First-principles data

Compound & Space group & System & Theory & Remark & Harmonic mean of the directional hole effective masses [m_e] \\
\hline
C24H22N2O4 & P-1, triclinic & under 1.5 GPa pressure & HSE06+D3(BJ) & doubtful & 2.265 \\